We ran HISS on V_OH defect (one H inside an O vacancy) in a-In-Sn-Zn-O with In:Sn:Zn = 1:1:1 (Fermi level at the conduction band minimum, against ½O2 and ½H2) (remark: a learned potential made the glass; not checked against measurements; some of its traps are shallow in r2SCAN, and may ionise in a larger cell; at some sites another trap is over 1 eV lower) and found that its standard deviation of the formation energy over sites, charge state -1 is 0.97 eV.